Simulation summary

the reaction CpH* → cyclo[CCH2CHCHCH]* + H* on Hf/N-terminated HfN(100) | RPBE//rev-vdW-DF2 (remark: not checked against measurements) | reaction energy relative to isolated adsorbed species, without coadsorbate interactions 0.65 eV
H-transfer step from adsorbed NH<sub>2</sub>NH to the Pt(111) surface, NH<sub>2</sub>NH* → NH<sub>2</sub>N* + H* | RPBE//rev-vdW-DF2 (remark: not checked against measurements) | reaction energy relative to isolated adsorbed species, without coadsorbate interactions 0.04 eV
amorphous SiOCN with 11% H (modelled as Si40O40N18C10H14), reaction Si-C + HBr → Si-Br + H-C of one molecule with one Si-C bond, at one 2.03 Å bond picked for a low transition state, with the attacked Si bonded to 1 O, 1 N and 2 C, and the leaving C to 4 Si at angles of 99°, 115° and 116° to the bond | r2SCAN+rVV10 (remark: this method missed its lab check on reaction energies; the glass is a bond-switching model) | product-state energy with the free molecule plus empty glass as the zero of energy (negative = more stable) 0.01 eV
the reaction HCOOH* + Br* → HCOO* + HBr* on Mo(111) | r2SCAN+rVV10//rev-vdW-DF2 (remark: not checked against measurements) | reaction energy relative to isolated adsorbed species, without coadsorbate interactions 1.60 eV
the reaction CHOH* → CH* + OH* on Ir(100) | rev-vdW-DF2 (remark: not checked against measurements) | reaction energy relative to isolated adsorbed species, without coadsorbate interactions -0.84 eV
otherwise H-saturated Ge(110), reaction PH2* + H* → PH* + H2(g) (elimination from an adsorbed fragment; the group's H leaves with the other site's H) at two bonded surface atoms (Ge-PH2 and Ge-H), 1.36 nm² cell | HSE06-D3(BJ)//r2SCAN+rVV10 (remark: not checked against measurements) | energy change of reaction to the separated products at the most favorable site identified 1.66 eV
bare InP(110), etch step (*Cl)(*PCl)InCl2 → the surface without it + InCl3(g) (InCl3 leaving; once the site has reacted with 3 Cl2), 1.47 nm² cell | HSE06-D3(BJ)//r2SCAN+rVV10 (remark: not checked against measurements) | ΔE<sub>rxn</sub> including desorption of the products 1.82 eV | desorption energy (E<sub>des</sub>) of the gas-phase product 1.82 eV
clean anatase TiO<sub>2</sub>(101) surface, reaction SiCl3* → SiCl2* + Cl* (further dissociation; following Si2Cl6 → SiCl3* + SiCl3*; the grafted Si is bonded to one O of the surface; SiCl3 = trichlorosilyl), 1.16 nm² cell | HSE06-D3(BJ)//r2SCAN+rVV10 (remark: not checked against measurements; its electronic state is in doubt; other bonds change too; the initial surface has a lower form) | reaction energy -1.53 eV
otherwise H-saturated Ge(110), reaction I* + H* → HI(g) (recombinative desorption) at two bonded surface atoms (Ge-I and Sn-H), 1.36 nm² cell | HSE06-D3(BJ)//r2SCAN+rVV10 with a CCSD(T) cluster correction (remark: not checked against measurements) | overall reaction energy, products separated 2.01 eV | ΔE<sub>rxn</sub> (adsorbed products, before desorption) 1.57 eV | E<sub>des</sub> of the gaseous product 0.45 eV
AlH<sub>2</sub>* + CuCl* → AlH<sub>2</sub>Cl* + Cu* on Al/Cu-terminated θ-CuAl<sub>2</sub>(101) | RPBE//rev-vdW-DF2 (remark: this method puts whole depositions too far uphill) | reaction energy relative to isolated adsorbed species, without coadsorbate interactions -0.38 eV
reaction Al(CH3)2(Cp)* → Al(CH3)(Cp)* + CH3* on Al/Cu-terminated η2-CuAl(001) (axes b < c < a) | RPBE//rev-vdW-DF2 (remark: this method puts whole depositions too far uphill) | reaction energy relative to isolated adsorbed species, without coadsorbate interactions -0.05 eV
reaction Si3H8* → SiH3SiHSiH3* + H* on Si-terminated tetragonal MoSi2(112) precovered with 3.6 (Cp) per nm², 1.65 nm² cell | RPBE//rev-vdW-DF2 (remark: not checked against measurements; the layer rearranges into a higher form than its reference, and a lower one may exist; the search may have missed a lower arrangement of the layer) | reaction energy relative to isolated adsorbed species, without coadsorbate interactions 1.18 eV
fluorine-terminated silicon (110) with one Si-F bond per top-layer atom, etch step (*Si)(*SiF)2SiF + F2(g) → (*Si)(*SiF)SiF2 + *SiF2 (F2 breaking the Si-Si chain bond), 1.25 nm² cell | HSE06-D3(BJ)//r2SCAN+rVV10 with a CCSD(T) cluster correction (remark: not checked against measurements; the molecule's second half may instead land elsewhere or escape) | reaction energy ΔE<sub>r</sub> (product relative to isolated reactants) -6.98 eV
Si<sub>36</sub>F<sub>8</sub>O<sub>68</sub> model of FSG (SiOF) containing 7 atom % F, reaction Si-O + H2S → Si-SH + H-O of one molecule with one Si-O bond, at one 1.59 Å bond picked as typical, with the attacked Si bonded to 1 F and 3 O, and the leaving O to 2 Si at an angle of 153° to the bond | PBE0-D3(BJ) on r2SCAN+rVV10 geometries (remark: the same calculation in r2SCAN+rVV10 missed its lab check on reaction energies; the glass is a bond-switching model; the attacked bond doesn't fully break) | product-state energy with the free molecule plus empty glass as the zero of energy (negative = more stable) 1.33 eV
dissociation of adsorbed AlFI<sub>2</sub> into AlFI* and I* on Al-terminated NiAl(100) | optB88-vdW//rev-vdW-DF2 (remark: this method puts whole depositions too far uphill) | reaction energy relative to isolated adsorbed species, without coadsorbate interactions -0.14 eV
hydroxylated bixbyite Y<sub>2</sub>O<sub>3</sub>(111) with 3.1 bridging OH/nm², reaction O-H* + Si2Cl6 → O-Si(SiCl3)Cl2* + HCl (first ligand exchange; SiCl3 = trichlorosilyl), 1.94 nm² cell | HSE06-D3(BJ)//r2SCAN+rVV10 (remark: not checked against measurements; other bonds change too) | reaction energy ΔE, separated reactants → separated products -2.48 eV | reaction energy from separated reactants to adsorbed products, before desorption -2.86 eV | E<sub>des</sub> of the gaseous product 0.39 eV
Ru(10-10) with 1.1 F/nm² on the terrace, etch step *Ru + *F → RuF(g) (the Ru is an adatom, and takes F from the terrace), 0.92 nm² cell | RPBE//r2SCAN+rVV10 (remark: not checked against measurements; its electronic state is in doubt; r2SCAN+rVV10's magnetism here may be an artefact) | surface reaction energy before product desorption 0.16 eV | reaction energy to the most stable adsorbed product state found -0.49 eV
surface reaction SiI<sub>3</sub>CH<sub>3</sub>_ads → CH<sub>3</sub>_ads + SiI<sub>3</sub>_ads at the Si/Ti-terminated (0001) surface of Ti<sub>5</sub>Si<sub>3</sub> | optB88-vdW//rev-vdW-DF2 (remark: not checked against measurements; the program warned about an electronic state) | reaction energy relative to isolated adsorbed species, without coadsorbate interactions -2.37 eV
decomposition of CH<sub>3</sub>C(CH<sub>2</sub>)N* to CH<sub>3</sub>CN* + CH<sub>2</sub>* on Si-terminated CoSi<sub>2</sub>(111) with an overlayer of 16.1 Si atoms nm⁻², 1.12 nm² cell | optB88-vdW//rev-vdW-DF2 (remark: not checked against measurements) | reaction energy relative to isolated adsorbed species, without coadsorbate interactions 1.37 eV
Ta(110) with 0.8 F/nm² on the terrace, etch step *TaF3 + *F → TaF4(g) (the Ta is an adatom, and takes F from the terrace), 1.23 nm² cell | RPBE//r2SCAN+rVV10 (remark: not checked against measurements; its electronic state is in doubt) | surface reaction energy before product desorption -0.32 eV
reaction Ti(N(CH3)2)2Cl2* + Si* → Ti(N(CH3)2)2Cl* + SiCl* on Si/Ti-terminated C54-TiSi2(131) (axes a < b < c) | RPBE//rev-vdW-DF2 (remark: this method puts whole depositions too far uphill) | reaction energy relative to isolated adsorbed species, without coadsorbate interactions -0.39 eV
CHCHCC* dissociation to CCHCC* + H* on the RuAl(110) surface exposing both Al and Ru | rev-vdW-DF2 (remark: not checked against measurements) | reaction energy relative to isolated adsorbed species, without coadsorbate interactions 0.08 eV
H-transfer step from adsorbed C<sub>2</sub>H<sub>5</sub> to the Rh(100) surface, C<sub>2</sub>H<sub>5</sub>* → CH<sub>3</sub>CH* + H* | r2SCAN+rVV10//rev-vdW-DF2 (remark: not checked against measurements) | reaction energy relative to isolated adsorbed species, without coadsorbate interactions -0.42 eV
non-crystalline LaAlO<sub>3</sub>, reaction La-O + HBr → La-Br + H-O of one molecule with one La-O bond, at one 2.36 Å bond picked as typical, with the attacked La bonded to 8 O, and the leaving O to 4 La at angles of 106°, 106° and 112° to the bond | r2SCAN+rVV10 (remark: this method missed its lab check on reaction energies; a learned potential made the glass; other bonds change too; the search is unsure in glasses with a metal; the molecule falls apart with no barrier; the attacked bond doesn't fully break; includes a lasting rearrangement of the glass) | product-state energy with the free molecule plus empty glass as the zero of energy (negative = more stable) 0.82 eV
amorphous InGaZnO4, reaction In-O + HBr → In-Br + H-O of one molecule with one In-O bond, at one 2.19 Å bond picked as typical, with the attacked In bonded to 6 O, and the leaving O to 4 In at angles of 108°, 112° and 139° to the bond | r2SCAN+rVV10 (remark: this method missed its lab check on reaction energies; a learned potential made the glass; other bonds change too; the search is unsure in glasses with a metal; the molecule falls apart with no barrier; the attacked bond doesn't fully break) | product-state energy with the free molecule plus empty glass as the zero of energy (negative = more stable) 1.91 eV
non-crystalline Si<sub>2</sub>N<sub>2</sub>O with functional groups at areal densities of 1.7 nm⁻² (NH<sub>2</sub>), 3.4 nm⁻² (OH) and 3.4 nm⁻² (NH), etch step (*N)(*O)2Si(NH2) + H2O(g) → (*O)2Si(NH2)(OH) + *NH (H2O breaking the Si-N back bond), at the Si that starts bonded to O at 1.63, O at 1.64, N at 1.71 and N at 1.72 Å, whose 1.72 Å bond breaks, 1.18 nm² cell | HSE06-D3(BJ)//r2SCAN+rVV10 (remark: not checked against measurements; its edge-sharing tetrahedra may be unusually reactive; one patch of a glass that a learned potential made; one site of one small amorphous model; the surface is metastable, as it has a lower form) | reaction energy ΔE<sub>r</sub> (product relative to isolated reactants) 0.06 eV
dissociation of adsorbed CH<sub>2</sub>CHCC into CHCHCC* and H* on Al-terminated Ni<sub>2</sub>Al<sub>3</sub>(10-11) | r2SCAN+rVV10//rev-vdW-DF2 (remark: not checked against measurements) | reaction energy relative to isolated adsorbed species, without coadsorbate interactions 0.30 eV
SiCl<sub>2</sub>CH<sub>2</sub>CHCH<sub>2</sub>* → CH<sub>2</sub>CHCH<sub>2</sub>* + SiCl<sub>2</sub>* on the Ni/Si-terminated NiSi(010) surface (b < a < c) | r2SCAN+rVV10//rev-vdW-DF2 (remark: not checked against measurements) | reaction energy relative to isolated adsorbed species, without coadsorbate interactions 0.05 eV
non-crystalline TeO<sub>2</sub>, reaction Te-O + H2O → Te-OH + H-O of one molecule with one Te-O bond, mean over 3 typical bonds | PBE0-D3(BJ) on r2SCAN+rVV10 geometries (remark: the same calculation in r2SCAN+rVV10 missed its lab check on reaction energies; a learned potential made the glass; many such bonds gave no path; at some sites the attacked bond doesn't fully break) | product-state energy with the free molecule plus empty glass as the zero of energy (negative = more stable) 0.18 eV
SiHCl<sub>3</sub>* → SiCl<sub>3</sub>* + H* on O-precovered, Si-terminated tetragonal WSi<sub>2</sub>(112) (12.9 O/nm²), 1.24 nm² cell | optB88-vdW//rev-vdW-DF2 (remark: not checked against measurements; the surface itself rearranges; may include a further rebuilding of the surface) | reaction energy relative to isolated adsorbed species, without coadsorbate interactions -0.32 eV
reaction Ta((CH3)3CN)(N(CH3)2)N* + H* → Ta((CH3)3CN)N* + HN(CH3)2* on N-terminated ε-TaN(10-11) | r2SCAN+rVV10//rev-vdW-DF2 (remark: this method puts whole depositions too far uphill) | reaction energy relative to isolated adsorbed species, without coadsorbate interactions 1.12 eV
fluorinated wurtzite ZnO(10-10), with 11.9 F per nm², ligand transfer F* + CF3COOH → CF3COO* + HF, which hands CF3COO to a top Zn atom (originally bonded to 4 F and 1 O), 1.34 nm² cell | HSE06-D3(BJ)//r2SCAN+rVV10 (remark: not checked against measurements; the product has a lower form; the surface is metastable, as it has a lower form) | overall reaction energy, separated reactants to separated products -0.06 eV | desorption energy (E<sub>des</sub>) of the gas-phase product 0.47 eV